Computed values

formula, space group, theory, remark, calculated band gap [eV]
Rb2Sr(CO3)2, R-3m, DFT (r2SCAN), -, 4.77
Rb3NiNp2O9, P-3m1, hybrid DFT (HSE06), -, 1.35
K8Au2OSe, Cmmm, DFT (r2SCAN), -, 0.00
MgPtSe2, Immm, hybrid DFT (HSE06), -, 0.24
TlYSnBr6, P-31c, hybrid DFT (HSE06), -, 3.82
CsRbIn2Cl8, I-4, hybrid DFT (HSE06), -, 5.19
C9H8BrNO2, P-1, hybrid DFT (HSE06), -, 2.69
Ca3ZnSi2, Pnma, hybrid DFT (HSE06), -, 0.00
Tl2PaZr2Se6, C2/m, hybrid DFT (HSE06), -, 0.00
Sr2C2I, P-1, hybrid DFT (HSE06), -, 0.00
C10H10N4NiS4, C2/c, hybrid DFT (HSE06), -, 1.76
CuAu4Zn2Al, R-3m, DFT (r2SCAN), -, 0.00
Ba(OCN)I, Pnma, DFT (r2SCAN), -, 5.09
Ba3Ir(CN)3, P63/m, hybrid DFT (HSE06), -, 1.14
Cr(NH3)4(OH)Cl2·2H2O, P-1, r2SCAN+U+rVV10, -, 4.09
CoAuZn5, P4/mmm, DFT (r2SCAN), -, 0.00
Na3LaSm2Se6, C2/m, hybrid DFT (HSE06), 4f levels left out, 2.66
FeInZrSe3, Cmcm, hybrid DFT (HSE06), -, 0.00
Sr3Y2PuN6, C2/m, hybrid DFT (HSE06), -, 1.37
Mg2SbO2(AsO4), Cmcm, hybrid DFT (HSE06), -, 4.39
BaCaCoN2, C2/m, hybrid DFT (HSE06), -, 1.61
CsScCl4, Pbcn, hybrid DFT (HSE06), -, 5.61
CoCrS3, P21/m, hybrid DFT (HSE06), -, 0.78
TlCoPaSe3, Cmcm, r2SCAN+rVV10, -, 0.00